Simulation summary

B3LYP-D4/C-PCM predicts that the second transition state in the aqueous cleavage of the Ga-N bond of Ga(OH)F(H2O)-NHGa(OH)2(H2O) (a cluster model of GaN) by HF (3 further explicit waters, etchant at 1 mol/L, a path on which the metal first binds the new group; at this point: Ga-N breaks) has a Ga–N distance to the leaving group of 3.060 angstrom and an unsigned wavenumber of the imaginary mode of 106 1/cm. B3LYP-D4/C-PCM predicts that transition state 1 in the aqueous-phase Ga–N scission of the GaN model cluster GaF2(H2O)-NHGa(OH)2(H2O) by HF (3 further explicit waters, etchant at 1 mol/L, a path on which the metal first binds the new group; at this point: Ga-F forms and H transfer) has a Ga–N distance to the leaving group of 1.959 angstrom, an unsigned wavenumber of the imaginary mode of 111 1/cm, an internuclear distance of the nascent Ga–F bond of 2.696 angstrom and a ∠(forming bond, bond to LG) of 77 deg. B3LYP-D4/C-PCM gives the first intermediate in the aqueous cleavage of the Ga-N bond of GaF2(H2O)-NHGa(OH)2(H2O) (a cluster model of GaN) by HF2⁻ (3 further explicit waters, etchant at 1 mol/L, a path on which the metal first binds the new group; at this point: with the bond whole and a new group other than water on the metal) a Ga–N distance to the leaving group of 2.058 angstrom.